First-principles data

Q: What does r²SCAN+rVV10 give for O6Rb2Se2Sr in R-3m?
A: The G is 18 GPa and the Young's modulus of elasticity is 48 GPa.

Q: What does r²SCAN give for O6VW2 in P42/mnm?
A: The G is 128 GPa and the Young's modulus of elasticity is 332 GPa.

Task: estimate the r²SCAN result for Au15Ca2Sn2 in R-3m.
Answer: G 25 GPa and Young's modulus of elasticity 69 GPa

Task: estimate the r²SCAN result for Ta24W7Pt in Fm-3m.
Answer: G 65 GPa and Young's modulus of elasticity 178 GPa

Task: estimate the r²SCAN+rVV10 result for GaSe2 in P-1.
Answer: G 14 GPa and Young's modulus of elasticity 35 GPa

Q: What does r²SCAN give for HfSbZr2 in I-4?
A: The G is 56 GPa and the Young's modulus of elasticity is 144 GPa.

Q: What does r²SCAN give for Y2GaGe in P21/m?
A: The G is 59 GPa and the Young's modulus of elasticity is 141 GPa.

Q: What does r²SCAN give for PoS31Sn16 in R3m?
A: The G is 29 GPa and the Young's modulus of elasticity is 71 GPa.

Q: What does r²SCAN give for CuGa7Si8O28 in P1?
A: The G is 69 GPa and the Young's modulus of elasticity is 176 GPa.

Q: What does r²SCAN give for ordered In0.75Al0.25N in Cm?
A: The G is 68 GPa and the Young's modulus of elasticity is 177 GPa.

Q: What does r²SCAN+rVV10 give for I6Li2Sn in P-31m?
A: The G is 7 GPa and the Young's modulus of elasticity is 18 GPa.

Q: What does r²SCAN give for VSiAs in P4/nmm?
A: The G is 123 GPa and the Young's modulus of elasticity is 293 GPa.

Q: What does r²SCAN give for Au2Sr in Imma?
A: The G is 21 GPa and the Young's modulus of elasticity is 56 GPa.

Q: What does r²SCAN+rVV10 give for CdMg2Se5Zn2 in C2?
A: The G is 20 GPa and the Young's modulus of elasticity is 55 GPa.

Q: What does r²SCAN give for BN2Na3 in P21/c?
A: The G is 25 GPa and the Young's modulus of elasticity is 66 GPa.

Q: What does r²SCAN give for Ga5Sr3 in P63/mmc?
A: The G is 29 GPa and the Young's modulus of elasticity is 71 GPa.

Task: estimate the r²SCAN result for Ni2PbSc2 in Cmmm.
Answer: G 30 GPa and Young's modulus of elasticity 80 GPa

Task: estimate the r²SCAN+rVV10 result for CeO14Zr6 in Pmm2.
Answer: G 75 GPa and Young's modulus of elasticity 198 GPa

Task: estimate the r²SCAN+rVV10 result for BiIn2Te in P4/mmm.
Answer: G 25 GPa and Young's modulus of elasticity 64 GPa

Task: estimate the r²SCAN result for Fe2Ni7Tb3 in R-3m.
Answer: G 61 GPa and Young's modulus of elasticity 160 GPa

Q: What does r²SCAN give for La2PtSi in Amm2?
A: The G is 24 GPa and the Young's modulus of elasticity is 66 GPa.

Task: estimate the r²SCAN result for Ti9SnO20 in C2/m.
Answer: G 102 GPa and Young's modulus of elasticity 262 GPa

Q: What does r²SCAN give for HfLi2N2 in P-3m1?
A: The G is 129 GPa and the Young's modulus of elasticity is 299 GPa.

Q: What does r²SCAN give for Ba2O9Ti5 in P4/mmm?
A: The G is 93 GPa and the Young's modulus of elasticity is 239 GPa.